Calculated properties

[r²SCAN] NiGaSi [F-43m], interstitial H: change of the cell's net moment with one H atom added = 0.00 μB
[MS2] CaIn3 [Pm-3m], interstitial H (H_i): change of the cell's net moment with one H atom added = 0.00 μB
[r²SCAN] Pr2PdSn6 [Cmmm], interstitial H (H_i) (remark: 4f moments left out): change of the cell's net moment with one H atom added = 0.00 μB
[revTPSS] NiCu2Al3 [P-3m1], interstitial H (H_i): change of the cell's net moment with one H atom added = 0.00 μB
[r²SCAN] Sc2Co3Al [P63/mmc], interstitial H (H_i): change of the cell's net moment with one H atom added = 0.03 μB, net moment lost on adding one H atom = -0.03 μB
[r²SCAN] TiW2B4 [P42/mmc], interstitial H (H_i): change of the cell's net moment with one H atom added = 0.00 μB
[r²SCAN] Ni2GaSi3 [P-4m2], interstitial H (H_i): change of the cell's net moment with one H atom added = 0.00 μB
[r²SCAN] TaNb5BiTe [Pmm2], interstitial H (H_i): change of the cell's net moment with one H atom added = 0.00 μB
[r²SCAN] Ti2MoB4C [R-3m], interstitial H (H_i): change of the cell's net moment with one H atom added = 0.00 μB
[OFR2] NiP2 [Pnnm], interstitial H (H_i): change of the cell's net moment with one H atom added = 0.00 μB
[r²SCAN] Ti2Ge3As [Cmcm], interstitial H (H_i): change of the cell's net moment with one H atom added = 0.00 μB
[r²SCAN] NbCoSn [F-43m], interstitial H (H_i): change of the cell's net moment with one H atom added = 0.00 μB
[r²SCAN] VAlB4 [P6/mmm], interstitial H (H_i): change of the cell's net moment with one H atom added = 0.35 μB
[r²SCAN] CaHgSn [P63mc], interstitial H: change of the cell's net moment with one H atom added = 0.00 μB
[r²SCAN] willemite-II Si3N4 [I-43d], interstitial H (H_i): change of the cell's net moment with one H atom added = 1 μB
[r²SCAN] Y9Mg17 [Cmmm], interstitial H: change of the cell's net moment with one H atom added = -0.83 μB
[r²SCAN] Mg2InSb2 [P-3m1], interstitial H (H_i): change of the cell's net moment with one H atom added = 0.00 μB
[r²SCAN] Fe3Si [Pm-3n], interstitial H: change of the cell's net moment with one H atom added = 0.04 μB, net moment lost on adding one H atom = -0.04 μB
[r2SCAN+rVV10] AuGaTe2 [I-42d], interstitial H: change of the cell's net moment with one H atom added = 0.00 μB
[r²SCAN] TiAs2 [Pnma], interstitial H: change of the cell's net moment with one H atom added = 0.00 μB
[r²SCAN] C40 NbGe2, interstitial H (H_i): change of the cell's net moment with one H atom added = 0.00 μB
[r²SCAN] Mg2SnSiN4 [I-42m], interstitial H (H_i): change of the cell's net moment with one H atom added = 0.00 μB
[revTPSS] orthorhombic PtSi, interstitial H (H_i): change of the cell's net moment with one H atom added = 0.00 μB
[r²SCAN] V2Re [I4/mmm], interstitial H: change of the cell's net moment with one H atom added = 0.00 μB